Simulation summary

[r2SCAN meta-GGA] orthorhombic CoCu₂Sc₄ (No. 65): critical temperature for antiferromagnetic order = 259 K, magnetic transition temperature (MFA) = 290 K, Θ_CW = 159 K, magnon bandwidth W = 194 meV, fastest spin-wave speed = 52 km/s
[r2SCAN meta-GGA] orthorhombic Cu₃O₆Sc (No. 65): critical temperature for antiferromagnetic order = 153 K, magnetic transition temperature (MFA) = 188 K, Θ_CW = -213 K, magnon bandwidth W = 80 meV, fastest spin-wave speed = 38 km/s, slowest magnon speed = 16 km/s
[r2SCAN meta-GGA] tetragonal CuIn₂Sc₃ (No. 123): critical temperature for antiferromagnetic order = 148 K, Θ_CW = 250 K, fastest spin-wave speed = 21 km/s
[r2SCAN meta-GGA] 2H-niobium ditelluride: critical temperature for antiferromagnetic order = 100 K, magnetic transition temperature (MFA) = 383 K, magnon bandwidth W = 515 meV
[r2SCAN meta-GGA] tetragonal BiCsMn (No. 129): critical temperature for antiferromagnetic order = 230 K, fastest spin-wave speed = 22 km/s
[r2SCAN meta-GGA] brownmillerite-type Co₂La₂O₅: critical temperature for antiferromagnetic order = 222 K, magnetic transition temperature (MFA) = 335 K, Θ_CW = -242 K, magnon bandwidth W = 76 meV, fastest spin-wave speed = 14 km/s
[r2SCAN meta-GGA] rhombohedral Bi₂GaNiO₆ (No. 146): critical temperature for antiferromagnetic order = 46 K, magnetic transition temperature (MFA) = 61 K, Θ_CW = -78 K, magnon bandwidth W = 22 meV, fastest spin-wave speed = 14 km/s, slowest magnon speed = 9.4 km/s
[r2SCAN meta-GGA] SrMnIrO6 (P312): critical temperature for antiferromagnetic order = 196 K, magnetic transition temperature (MFA) = 440 K, magnon bandwidth W = 84 meV, fastest spin-wave speed = 25 km/s
[r2SCAN meta-GGA] rhombohedral C₂TaV (No. 166) (remark: The state that began with all its spins parallel has lost its moments, and lies 11 meV per spin above this order in r2SCAN, which is far less than parallel spins do in the model. So its spins don't follow the model, and none of these values can be relied on): critical temperature for antiferromagnetic order = 119 K, magnetic transition temperature (MFA) = 162 K, Θ_CW = -48 K, magnon bandwidth W = 211 meV, fastest spin-wave speed = 98 km/s, slowest magnon speed = 32 km/s
[r2SCAN meta-GGA] NiIn2S4 (Imma): critical temperature for antiferromagnetic order = 43 K, magnetic transition temperature (MFA) = 71 K, Θ_CW = -160 K, magnon bandwidth W = 33 meV, fastest spin-wave speed = 24 km/s, slowest magnon speed = 4.8 km/s
[r2SCAN meta-GGA] La4Mg3Co2 (P2/m): critical temperature for antiferromagnetic order = 208 K, magnon bandwidth W = 510 meV
[r2SCAN meta-GGA] Y2MnCo2 (Immm): critical temperature for antiferromagnetic order = 318 K, Θ_CW = 6.5 K
[r2SCAN meta-GGA] cubic Nb₃V (No. 225): critical temperature for antiferromagnetic order = 297 K, magnetic transition temperature (MFA) = 355 K, Θ_CW = 1.2 K, magnon bandwidth W = 133 meV, fastest spin-wave speed = 69 km/s
[r2SCAN meta-GGA] tetragonal SbVW (No. 139): critical temperature for antiferromagnetic order = 172 K, magnetic transition temperature (MFA) = 191 K, Θ_CW = 125 K, magnon bandwidth W = 245 meV, fastest spin-wave speed = 58 km/s, slowest magnon speed = 45 km/s